DFT results

cubic La4Ge3 (space group #220); r2SCAN; ΔHf -1.0 eV per atom
tetragonal Ag2CaSi2 (space group #139); r2SCAN; ΔHf -0.3 eV per atom
monoclinic Ga6GeAs4Se5 (space group #5); r2SCAN+rVV10; ΔHf -0.5 eV per atom
orthorhombic HgAg2AsP (space group #36); r2SCAN; ΔHf 0.0 eV per atom
CdSn2I6 (space group C2/m); r2SCAN+rVV10; ΔHf -0.6 eV per atom
marcasite-type CoTe2; r2SCAN; ΔHf -0.2 eV per atom [expt.: formation enthalpy = -19.5 kcal/mol (measured at 603-723 K, corrected to 298 K with estimated heat capacity change, emf cell)]
tetragonal Zn4TeS3 (space group #121); r2SCAN+rVV10; ΔHf -0.8 eV per atom
monoclinic Ta2AgKSi4O14 (space group #7); HSEsol; ΔHf -2.8 eV per atom
InGaTeSe4 (space group Cc); r2SCAN; ΔHf -0.4 eV per atom
YGeSbTe4 (space group Pnma); r2SCAN; ΔHf -0.6 eV per atom
tetragonal MoTiZnO6 (space group #113); r2SCANh; ΔHf -2.4 eV per atom
KLuW2O8 (space group P-3m1); r2SCAN; ΔHf -2.7 eV per atom
cubic OsMn (space group #221); r2SCAN; ΔHf -0.1 eV per atom
tetragonal Au4Pt (space group #87); r2SCAN; ΔHf 0.0 eV per atom
Sr2Ag4Nb3O10 (space group Cmmm); r2SCAN+rVV10; ΔHf -2.4 eV per atom
trigonal AlCoCu2O4 (space group #164); r2SCAN; ΔHf -1.7 eV per atom
rhombohedral Co2Si3Te3 (space group #148); r2SCAN; ΔHf -0.1 eV per atom
CaRhAl4 (space group Pmma); r2SCAN; ΔHf -0.6 eV per atom
tetragonal BeCu2GeS4 (space group #82); r2SCAN; ΔHf -0.6 eV per atom
NaAg2TaSeS3 (space group Pmn21); r2SCAN+rVV10; ΔHf -0.8 eV per atom
trigonal Bi6PtTe2 (space group #164); r2SCAN+D4; ΔHf -0.1 eV per atom
Sr2MgMoO6 (space group I4/m); r2SCAN+U; ΔHf -2.9 eV per atom
Cd2ZnGa3As3S3 (space group Pmm2); r2SCAN; ΔHf -0.6 eV per atom
orthorhombic Ga4AuAg3Te8 (space group #17); r2SCAN+rVV10; ΔHf -0.3 eV per atom
tetragonal GaPbSbO6 (space group #102); r2SCAN; ΔHf -1.5 eV per atom
monoclinic WTiO5 (space group #8); r2SCAN+U; ΔHf -2.6 eV per atom
rhombohedral Ir4Ga3As3Se6 (space group #146), no spin; r2SCAN+rVV10; ΔHf -0.5 eV per atom
triclinic SiAsS (space group #2); r2SCAN+rVV10; ΔHf -0.4 eV per atom
trigonal SnZnLaH (space group #156); HSE06; ΔHf -0.7 eV per atom
tetragonal BeAg2SiS4 (space group #82); r2SCAN; ΔHf -0.7 eV per atom
monoclinic ZnLuF5 (space group #15); r2SCAN; ΔHf -3.6 eV per atom
Na2Pt3Sb2O12 (space group P-1); r2SCAN+rVV10; ΔHf -1.2 eV per atom